## La4AsTe2S (P2/m)
r2SCAN+rVV10 results
S-3p N(E<sub>F</sub>) per eV per S atom: 0.035

## UTeO5 (Pbcm)
r2SCAN+rVV10 results
closest U–O contact distance: 1.80 angstrom
closest Te–O contact distance: 1.88 angstrom